Simulation summary

PtAu2Zn (P4mm); r²SCAN+rVV10; formation enthalpy: -0.23 eV per atom
Y3GaN (Pm-3m), +1.6% uniaxial strain along [001], other dimensions held; DFT-PBEsol; ρλ figure of merit for c-axis transport: 22.02 10⁻¹⁶ Ω m²; strain energy: 3.291 meV/atom; uniaxial stress (tension positive): 3.088 GPa
Ba2MgCa (Imm2); DFT (LDA); mean density of states in a window of roughly ±0.4 eV centred on EF: 1.134 states/eV per atom
Ti2TaRh (P4/mmm, tetragonal); DFT-r2SCAN; basal-plane resistivity scaling figure of merit (ρ0λ): 7.685 10⁻¹⁶ Ω m²; ρλ figure of merit for c-axis transport: 19.72 10⁻¹⁶ Ω m²
LiHS (lithium hydrosulfide) (Ama2, orthorhombic); r²SCAN+D4; formation enthalpy: -0.91 eV per atom [experimental value: LiHS (phase not stated): formation enthalpy -254.4 kJ/mol]
TaMoCoPt (Pmmm); DFT (LDA); mean density of states in a window of roughly ±0.2 eV centred on EF: 0.622 states/eV per atom; avg. Fermi velocity vF: 4.944 10⁵ m/s
BiNbO4 (C2/c), -2% biaxial strain in the (001) plane; MACE-MPA-0 (machine-learned potential); strain energy: 5.877 meV/atom; average in-plane stress (σxx + σyy)/2 (tensile > 0): -3.632 GPa
ordered Sn0.75Ge0.25Se (Cm, monoclinic), under 1.5 GPa pressure; DFT-PBEsol; V/N: 28.3 Å^3/atom
Ti2GaN (R-3m, rhombohedral); DFT-PBEsol; formation enthalpy: -1.30 eV per atom
PdAuIn2 (P4/mmm, tetragonal); DFT-PBEsol; c13: 111.5 GPa; c33: 123.3 GPa; c44: 29.30 GPa; Drude plasma energy ħω_p averaged over directions: 7.075 eV; intraband plasma energy for polarisation parallel to the basal plane: 7.252 eV; bare c-axis plasma frequency ωp,c: 6.707 eV
V5Sn (Cmmm, orthorhombic); WC; mean density of states in a window of roughly ±0.2 eV centred on EF: 0.950 states/eV per atom
CaSr2As2 (P-3m1, trigonal); DFT (LDA); formation enthalpy: -1.13 eV per atom